Compound; System; Method; Remark; Result
bare W(110); "reaction MoF6 → MoF5* + F* at a full inhibitor layer of ethanol (bound by EtOH → C2H5O* + ½ H2; 6.7 per nm²), less one molecule per cell,, 1.48 nm² cell, gas at 10 Pa"; transition-state theory on r²SCAN+rVV10; "not checked against measurements; each molecule is taken to wait as the bound ion; from a constrained structure, not a true saddle; the adsorbed precursor is ionized, so this holds only at about one per cell; the inhibitors move aside, over an unknown barrier; the reference layer relaxed to a lower form; the top may be a constrained point on the way into the layer; with estimated vibrations"; "log10 of the net rate per site in s⁻¹, ignoring competing reactions (250 °C) 3.5; log10 of the net rate per site in s⁻¹, ignoring competing reactions (400 °C) 4.1; log10 of the net rate per site in s⁻¹, ignoring competing reactions (550 °C) 3.9"
bare TiN(100); "reaction [C2H5S2]* + MoCl5 → Cl* + [C2H5S2]MoCl4* at a full inhibitor layer of 1,2-ethanedithiol (bound by ethanedithiol → C2H5S2* + ½ H2; 3.4 per nm²), 1.78 nm² cell"; rev-vdW-DF2//r²SCAN+rVV10; "not checked against measurements; its electronic state is in doubt; the adsorbed precursor is ionized, so this holds only at about one per cell; the reference layer relaxed to a lower form"; activation barrier (from the adsorbed state) 0.77 eV